## Zn2CdMgP4 (001) surface (P2_1, no. 4)
r2SCAN results
E_vac − E_VBM: 4.43 eV

## SrBi4Nb2O11Te (Pmc21), (100) surface
r2SCAN results
E_vac − E_VBM: 5.57 eV

## MgP2 (100) surface (Pna2_1, no. 33)
r2SCAN results
E_vac − E_VBM: 4.63 eV

## ScSiSe3 (0001) surface (P-31m, no. 162)
r2SCAN+rVV10 results
E_vac − E_VBM: 6.42 eV

## RuSeS (P213), (100) surface
r2SCAN results
E_vac − E_VBM: 5.17 eV

## GaCdKAs2 (010) surface (Pnma, no. 62)
r2SCAN+rVV10 results
E_vac − E_VBM: 4.21 eV

## Fe4Ti3SiTe2 (11-20) surface (P3m1, no. 156), spin-unpolarized
r2SCAN+rVV10 results
E_vac − E_VBM: 4.09 eV

## TiHf3O2N4 (111) surface (Ibca, no. 73)
r2SCAN results
E_vac − E_VBM: 5.45 eV